Task: estimate the transition-state theory on ωB97M-V//r2SCAN+rVV10 result for (cyclopentadienyl)tris(dimethylamido)hafnium adsorbed on a full inhibitor layer of octylphosphonic acid (bound by OctPO3H2 + OH* → PC8H17O3* + H* + H2O; 5.0 per nm²), less one molecule per cell, on amorphous HfO2 with 6.7 OH/nm² (cell footprint 1.19 nm², gas pressure set to 10 Pa) (remark: not checked against measurements; one patch of a glass that a learned potential made; the reference layer relaxed to a lower form; with estimated vibrations).
Answer: log10 θ_mol,eq (fractional, non-reactive) at 250 °C -7.7

Q: What does transition-state theory on optB88-vdW//r2SCAN+rVV10 give for the reaction Hf(MeCp)2Me2 → C14H19Hf* + H* (by C-H scission, with the H going to the surface's N; Hf(MeCp)2Me2 = dimethylbis(methylcyclopentadienyl)hafnium) on bare (100) face of TiN (cell footprint 1.78 nm², gas pressure set to 10 Pa) (remark: r2SCAN+rVV10 missed its lab check on sticking probabilities; with estimated vibrations)?
A: The log10 of the first-order rate constant for reaction of the adsorbed species, in s⁻¹, at 250 °C is 1.1.